Crystal, Symmetry, Theory, Product of resistivity and electron mean free path along the least favourable axis [×10⁻¹⁶ Ω m²]
V3Cr2Ru3, #71, DFT (r2SCAN), 50.6